Calculated properties

cubic gold (space group Fm-3m), 1/2⟨110⟩ 60-degree dislocation, Burgers vector 1/2⟨110⟩, line along ⟨110⟩, glide plane (111), dipole array with cores 22 Å apart
functional: r²SCAN on PBEsol geometries
remark: not checked against measurements
line energy of the dislocation, sum of core energy and elastic strain energy: 0.288 eV/Å